DFT results

crystal  space group  theory  bulk modulus B [GPa]
BiTe  P-3m1  r²SCAN+rVV10  32
Ba3AsP2  P-62m, no. 189  r²SCAN+rVV10  40
C10H8N2O  P-1, no. 2  r²SCAN+rVV10  11
DyRh4B4  P42/nmc  r2SCAN meta-GGA  245